r²SCAN gives a Si dangling bond (backed by two C and one N) with B in place of the Si near the interface of nitrided SiO2 on 4H-SiC(11-20) (0.7 Å into the 4H-SiC from interface 1) (remark: one site in one model; one charge is only metastable; the same calculation in HSE06 missed its lab check) a thermodynamic charge-state transition energy (0/-1) measured from the valence band top of 4H-SiC of 2.96 eV and a thermodynamic charge-state transition energy (-1/-2) measured from the valence band top of 4H-SiC of 3.44 eV.